Calculated properties

amorphous SiO2 with 4.1 OH per nm², band of the Si-O stretch of OH bonded to Si (mixed with the motion of the slab's own bonds; one mode per cell) at the reacting site after the step O-H* + O-SiCl3* → (O)2SiCl2* + HCl (earlier: SiCl4 binds at O-H and loses Cl as HCl), 1.5 nm² cell | rev-vdW-DF2 (remark: not checked against measurements; one small patch, and a learned potential made the glass; the product may have lower forms) | infrared band strength per cell for out-of-plane polarisation 12 km/mol